DFT results

- In3Se2S2 [C2/m]: DFT-r2SCAN electronic density of states near the Fermi level (within about 0.2 eV) 0.184 states/eV per atom
- BaPtSi3(100) slab [I4mm], 11.0 Å film: DFT-HSE06 electronic density of states near the Fermi level (within about 0.2 eV) 0.360 states/eV per atom